{"compound": "IrNa6O6", "space_group": "R-3", "method": "r2SCAN", "mean Bader basin volume (Na) [Å³]": 8.8, "mean Bader basin volume (Ir) [Å³]": 11.0, "mean Bader basin volume (O) [Å³]": 16.7}